Calculated properties

[Ce(C2H3O2)3(H2O)4] dissolved in water, distorted tricapped trigonal prismatic, doublet, ligand bound by 5 carboxyl O; ligand, in any protonation state: acetate by B3LYP-D4/C-PCM with no outer waters → shortest Ce–O(carboxyl) bond length 2.443 Å, length of the longest cerium–carboxyl oxygen bond 2.630 Å, length of the shortest Ce–OH₂ bond 2.597 Å, length of the longest cerium–water bond 2.674 Å